Calculated properties

Within r²SCAN, O at the Σ = 9 (221)[11̄0] symmetric tilt grain boundary in fcc Cu (solute in interstitial positions, 5.21 per nm² of boundary area) is found to have a shortest O–Cu interatomic distance of 2.03 Å, a minimum O-O internuclear distance of 2.53 Å, a net atomic charge of the O solute from Bader analysis of -1.09 e and an expansion normal to the boundary relative to the clean boundary of 0.17 Å.